{"compound": "Zr4Mo3", "space_group": "C2/m", "method": "PET-OMat-S (machine-learned potential)", "GH [GPa]": 34.15, "VRH Young's modulus [GPa]": 93.98, "VRH Poisson's ratio": 0.376, "vL (polycrystal) [km/s]": 4.631, "aggregate shear-wave velocity VS [km/s]": 2.063, "θD^el [K]": 258.4}
{"compound": "BaPbBr", "space_group": "R-3m", "system": "constrained to the BaPbI lattice", "method": "SevenNet-0+D3(BJ) (machine-learned potential)", "GH [GPa]": 6.10, "VRH Young's modulus [GPa]": 15.08, "elastic stiffness c11 [GPa]": 33.89, "elastic stiffness c12 [GPa]": 18.20, "elastic stiffness c13 [GPa]": 2.79, "elastic stiffness c33 [GPa]": 5.88}
{"compound": "TaNb2W4Cr", "space_group": "R-3m", "method": "MACE-MPA-0 (machine-learned potential)", "GH [GPa]": 102.8, "VRH Young's modulus [GPa]": 275.1, "elastic stiffness c11 [GPa]": 411.5, "elastic stiffness c12 [GPa]": 206.3, "elastic stiffness c13 [GPa]": 227.9, "elastic stiffness c33 [GPa]": 403.2}
{"compound": "Ta3Mn5Co3Zn", "space_group": "P3m1", "method": "SevenNet-l3i5 (machine-learned potential)", "GH [GPa]": 64.61, "VRH Young's modulus [GPa]": 177.0, "elastic stiffness c11 [GPa]": 332.6, "elastic stiffness c12 [GPa]": 188.4, "elastic stiffness c13 [GPa]": 171.8, "elastic stiffness c33 [GPa]": 313.7}
{"compound": "LiAg2SbSe4", "space_group": "P-42m", "method": "r²SCAN", "GH [GPa]": 4.30, "VRH Young's modulus [GPa]": 11.32, "elastic stiffness c11 [GPa]": 19.62, "elastic stiffness c12 [GPa]": 9.00, "elastic stiffness c13 [GPa]": 4.48}
{"compound": "Co2Pd3Pt3", "space_group": "Fmmm", "method": "EAM (force field)", "remark": "not the ground state", "GH [GPa]": 74.15, "VRH Young's modulus [GPa]": 203.1, "highest zone-center phonon frequency of the computed cell [cm^-1]": 244.0, "VRH Poisson's ratio": 0.369, "vL (polycrystal) [km/s]": 4.834, "aggregate shear-wave velocity VS [km/s]": 2.200}
{"compound": "Mg2Ir3Ga", "space_group": "R-3m", "system": "constrained to the Mg2Co3Ga lattice", "method": "SevenNet-l3i5 (machine-learned potential)", "GH [GPa]": 57.38, "VRH Young's modulus [GPa]": 161.8, "elastic stiffness c11 [GPa]": 584.3, "elastic stiffness c12 [GPa]": 402.4, "elastic stiffness c13 [GPa]": 159.5, "elastic stiffness c33 [GPa]": 324.1}
{"compound": "Ti5N4", "space_group": "I4/m", "method": "MACE-MPA-0 (machine-learned potential)", "GH [GPa]": 145.8, "VRH Young's modulus [GPa]": 356.6, "elastic stiffness c11 [GPa]": 398.0, "elastic stiffness c12 [GPa]": 110.6, "elastic stiffness c13 [GPa]": 115.9, "elastic stiffness c33 [GPa]": 456.6, "observed": "TiN0.8 (alloy, Fm-3m): Young's modulus = 408 GPa (film, 298 K, approximate composition, 5 um magnetron-sputtered coating on steel, nanoindentation)"}
{"compound": "Mg3Au4Ga", "space_group": "P4/mmm", "method": "MACE-MPA-0 (machine-learned potential)", "GH [GPa]": 13.89, "VRH Young's modulus [GPa]": 39.28, "elastic stiffness c11 [GPa]": 85.73, "elastic stiffness c12 [GPa]": 69.59, "elastic stiffness c13 [GPa]": 70.62, "elastic stiffness c33 [GPa]": 88.83}
{"compound": "In4Al2SbAs5", "space_group": "P3m1", "method": "PET-OMat-S+D3(BJ) (machine-learned potential)", "GH [GPa]": 24.11, "VRH Young's modulus [GPa]": 63.09, "elastic stiffness c11 [GPa]": 85.61, "elastic stiffness c12 [GPa]": 40.15, "elastic stiffness c13 [GPa]": 34.05, "elastic stiffness c33 [GPa]": 107.0}
{"compound": "ZrCo3Ge2Si2", "space_group": "Pm", "method": "MACE-MPA-0 (machine-learned potential)", "GH [GPa]": 53.93, "VRH Young's modulus [GPa]": 142.6, "VRH Poisson's ratio": 0.322, "vL (polycrystal) [km/s]": 5.420, "aggregate shear-wave velocity VS [km/s]": 2.775, "θD^el [K]": 384.8}
{"compound": "Rh7Cd", "space_group": "Fm-3m", "method": "GFN1-xTB (tight binding)", "GH [GPa]": 89.23, "VRH Young's modulus [GPa]": 229.9, "elastic stiffness c11 [GPa]": 262.2, "elastic stiffness c12 [GPa]": 140.3, "elastic stiffness c44 [GPa]": 115.2, "VRH Poisson's ratio": 0.288}